Calculated properties

Calculations on the (001) facet of monoclinic AcBaSiO3N [P21/c] with r2SCAN yield an IP of 2.94 eV.
Calculations on the (001) facet of tetragonal intermetallic LaBi [I4/mmm] with optB86b-vdW yield an IP of 3.88 eV.
Calculations on the (0001) facet of trigonal BaHf6N8 (barium hafnium nitride) [P-31m] with r2SCAN yield an IP of 1.49 eV.
With r2SCAN, we obtain for the (110) facet of tetragonal AlCuSi2N4 [I-4] an IP of 5.10 eV.
Calculations on the (010) facet of orthorhombic GeB4O7 [Pmn21] with r2SCAN yield an IP of 7.49 eV.
With r2SCAN, we obtain for the (10-1) surface of Ag2CO3 [P21/m] an IP of 4.93 eV.
Calculations on the (01-12) facet of rhombohedral Sr3Ir2O9 (strontium iridium oxide) [R-3c] with r2SCAN yield an IP of 5.72 eV.
With r2SCAN+U, we obtain for the (100) surface of MnGa2O4 [Fd-3m] an IP of 5.29 eV.
Calculations on the (110) surface of zinc-blende BeSe [F-43m] with r2SCAN yield an IP of 6.22 eV.
With r2SCAN, we obtain for the (0001) surface of Zn4Sb2O9 [P-3c1] an IP of 6.59 eV.
With r2SCAN+U, we obtain for the (101) facet of tetragonal CuCoO2 (copper cobalt oxide) [P42/mmc] an IP of 5.70 eV.
Calculations on the (0001) facet of hexagonal WSi2N4 [P63/mmc] with r2SCAN yield an IP of 5.11 eV.
Calculations on the (100) surface of UO2(SeO3) [P21/m] with r2SCAN+rVV10 yield an IP of 7.34 eV.
With r2SCAN, we obtain for the (01-12) facet of trigonal LiCuAl2O4 (lithium copper aluminum oxide) [P-3m1] an IP of 4.37 eV.
Calculations on the (01-12) facet of rhombohedral Ba3W2O9 (barium tungsten oxide) [R-3c] with r2SCAN yield an IP of 6.32 eV.
Calculations on the (001) facet of cubic perovskite PaRbO3 with r2SCAN+rVV10 yield an IP of 4.29 eV.